Computed values

Ag2 As2 Se5 (C2/m, #12) by r²SCAN+rVV10 -> number of electrons in occupied 4d states per Ag atom 9.7, Ag 4d-band center vs. EF (occupied states) -4.34 eV, number of electrons in occupied 4s states per As atom 1.8, As 4s-band center vs. EF (occupied states) -10.95 eV, number of electrons in occupied 4p states per As atom 2.9, number of electrons in occupied 4p states per Se atom 4.4